Computed values

When the gas-phase reaction (MeCp)Rh(1,3-chd) + CH₃CH₂OH → Rh(CH₃CH₂O)(1,3-chd) + MeCpH (MeCpH: 1-methylcyclopentadiene, chd: 1,3-cyclohexadiene) is calculated with ωB97M-V//ωB97X-D3(BJ) (remark: this method missed its lab check on activation energies; the saddle lies below the separated products), the ΔH‡ (298 K, singlet path, vs. separated reactants) is 130.7 kJ mol⁻¹.

We ran CCSD(T)//ωB97X-D3(BJ) on the gas-phase protolysis ZrCl4 + CH3SH → Zr(CH3S)Cl3 + HCl (remark: the same calculation in ωB97M-V missed its lab check on activation energies; its basis overbinds saddles with such heavy atoms, so the barrier is probably too low) and found that its ΔH‡ (298 K, singlet path, vs. separated reactants) is 59.0 kJ mol⁻¹.